[r²SCAN] AsCeLaO2 [I4mm, no. 107]: closest Ce–O contact distance = 2.28 Å, closest La–O contact distance = 2.39 Å, closest Ce–As contact distance = 3.30 Å
[r2SCAN+U] CaCuGe2O6 [P21/c]: closest Ge–O contact distance = 1.71 Å, closest Cu–O contact distance = 1.93 Å, closest Ca–O contact distance = 2.34 Å
[r2SCAN+rVV10] K2Pu2S6Ti [C2/m, no. 12]: closest Ti–S contact distance = 2.48 Å, closest Pu–S contact distance = 2.75 Å, closest K–S contact distance = 3.14 Å
[r²SCAN] Na5Sn2 [R-3m, no. 166]: Sn–Sn nearest-neighbor distance = 2.98 Å, Na–Na nearest-neighbor distance = 3.16 Å